First-principles data

Within r2SCAN+rVV10, ordered YTe0.75Se0.25 [No. 65] is found to have a theoretical band gap of 0.00 eV.

Within r2SCAN+rVV10, Ca2ZnBi2 [Ibam] is found to have an imaginary dielectric function ε2 (interband only) at 0.5 eV of 2.3, an imaginary dielectric function ε2 (interband only) at 0.75 eV of 1.3, an imaginary dielectric function ε2 (interband only) at 1 eV of 1.3, an imaginary dielectric function ε2 (interband only) at 1.25 eV of 1.7, an imaginary dielectric function ε2 (interband only) at 1.5 eV of 4.3 and an imaginary dielectric function ε2 (interband only) at 2 eV of 14.

Within r²SCAN, Ga2AuCa8 [No. 12] is found to have a C_abs/V of a small sphere in water (400–700 nm) of 31 μm²/μm³ and a C_abs/V of a small sphere in water (700–1350 nm) of 6.4 μm²/μm³.

Na3FeSiO7C [No. 11] was studied in r2SCAN+U, where its electron effective mass m* equals 23.00 m₀.